Calculated properties

Compound & Symmetry & Case & Functional & Remark & Result & experimental value \\
\hline
CsRbPtCl6 & F-43m & - & HSE06@PBE & - & calculated band gap 3.34 eV & - \\
Ga3AlAs2Bi2(010) surface & Cm, #8 & 10.8 Å thick layer & PET-MAD-S 1.6+D3(BJ) (machine-learned potential) & - & surface energy 0.60 J/m2 & - \\
CsMnI3 & P6_3/mmc, #194 & neutral iodine vacancy defect (VI), cell size N_atoms = 30 & GGA-PBE & doubtful & net spin moment of the cell 0.001 μB; largest spin moment on one atom 4.273 μB & - \\
HfTiC2(10-10) surface & R-3m, #166 & 4.6 Å thick layer & PET-OMat-S (machine-learned potential) & - & surface energy 3.69 J/m2 & - \\
MoSTe & Cm, #8 & - & rVV10 & - & hole mass (harmonic mean over directions) 1.236 m_e & - \\
2H-SnS2 & P-3m1 & sheet, 2 layers & PBE+D3(BJ) & - & mean distance to the nearest neighbour 2.585 Å; height between the outermost atoms 8.782 Å; mean spacing of the layers 5.814 Å & - \\
LaSbTe(001) surface & P4/nmm, #129 & 9.4 Å thick layer & GGA-PBEsol & - & mean distance to the nearest neighbour 3.183 Å; distance between the film's outermost nuclei 7.156 Å; shortest distance between two atoms 3.086 Å & - \\
TaNbN2 & Imm2, #44 & boron atom occupying a nitrogen lattice site (BN) (next to 4 Nb and 2 Ta), 25% B doping & GGA-PBE & - & density of states within about 0.4 eV of the Fermi level 0.556 states/eV per atom & - \\
zinc-blende CdSe(110) surface & - & 8.6 Å thick layer & HSE06@PBE & - & electron affinity 4.10 eV & CdSe (wurtzite, P63mc): electron affinity = 4.95 eV (300 K) \\
Na4O12I3Br & R3, #146 & - & MACE-MPA-0 (machine-learned potential) & - & bulk modulus 21 GPa & - \\
Sn3Ge6Se4S2Te3 & Cm, #8 & - & GGA-PBE & - & density 5.442 g/cm³; mean distance to the nearest neighbour 2.723 Å; lattice constant a 7.141 Å; lattice constant b 12.35 Å; lattice constant c 10.76 Å; β of the conventional cell 90.05 ° & - \\
BiSbTe3 & - & free-standing 2D crystal & LAK & - & calculated widest gap near the Fermi level 1.097 eV; calculated gap between filled and empty levels 1.097 eV & - \\
demicheleite-(Cl) (BiSCl) & Pnma & neutral S vacancy, 24-atom cell, from the pure elements & MACE-MPA-0 (machine-learned potential) & doubtful: it includes the strain energy of another functional's geometry & defect formation energy 1.36 eV & - \\
In4AlPAs4(11-20) surface & R3m, #160 & 4.3 Å thick layer & PBE+D3 & doubtful: it includes the strain energy of another functional's geometry & surface energy 0.58 J/m2 & - \\
NbMoV8Si6 & I-42m, #121 & - & PET-MAD-S 1.6 (machine-learned potential) & - & volume 13.5 Å³/atom & - \\
Zn3CdTe3Se & R3m, #160 & - & Stillinger-Weber (force field) & - & transverse speed of sound in a polycrystal 2.109 km/s; elastic Debye temperature 230.8 K & - \\
HfZrC & Pmn2_1, #31 & molybdenum atom occupying a hafnium lattice site (MoHf), 1/8 substitution & GGA-PBE & doubtful: it includes the strain energy of another functional's geometry & substitution energy 0.68 eV & - \\
Pb4S2SeTe & C2/m, #12 & - & r²SCAN & - & shortest distance between two atoms 3.002 Å & - \\
WCoSi(100) surface & Pnma, #62 & 6.0 Å thick layer & GGA-PBE & doubtful: it includes the strain energy of another functional's geometry & surface energy 3.11 J/m2 & - \\
SrBiTe2F & - & free-standing 2D crystal & HSE & doubtful: the k-mesh, or the interpolation on it, may be too coarse & electron affinity 4.52 eV & - \\
TaW3Si8 & Fmmm & As substituting for Si (next to 5 Si and 5 W), 1 in 16 & GGA-PBE & - & lattice constant a 6.509 Å; lattice constant b 6.502 Å; lattice constant c 15.92 Å; mean distance from the doped site to its 10 nearest neighbours 2.685 Å; change in volume per atom 0.818 % & - \\
NbSiC2 & P6_3mc, #186 & - & r²SCAN & - & calculated band gap 0.00 eV & - \\
Ge3C & P63mc & neutral Ge-on-C antisite, 32-atom cell & GFN1-xTB (tight binding) & - & density of states within about 0.4 eV of the Fermi level 0.184 states/eV per atom & - \\
dhcp Co & - & - & GGA-PBEsol & - & lattice constant a 2.451 Å; lattice constant c 7.952 Å; density 9.460 g/cm³; mean distance to the nearest neighbour 2.440 Å; shortest distance between two atoms 2.440 Å & Co (hexagonal, P63/mmc): density = 8.89 g/cm³ (293 K) \\